First-principles data

Compound, Case, Theory, Remark, Lower limit of the transition-state imaginary vibrational frequency [cm-1]
otherwise clean 2×4-reconstructed GaP(001) with mixed (heteronuclear) dimers, "reaction AsH2C(CH3)3(g) + Cl* → AsHC(CH3)3* + HCl(g) (exchange with a surface group; the molecule's H atom bonds to the surface group's Cl atom, and the rest of the molecule stays on the surface) at a surface Ga atom, hydrogen attached to an adjacent phosphorus atom, in-plane cell area 2.36 nm²", r²SCAN+rVV10, so low a frequency is only rough, 183
clean (-111) face of m-HfO2, "reaction InMe3 → InMe2* + Me* (dissociative adsorption), cell area 1.31 nm²", r²SCAN+rVV10, the saddle may be that of another motion; so low a frequency is only rough, 56